[r2SCAN] Ga2InAu2 (P63/mmc, #194): resistivity at 300 K (a) = 9.8 μΩ cm, resistivity at 300 K (c) = 22 μΩ cm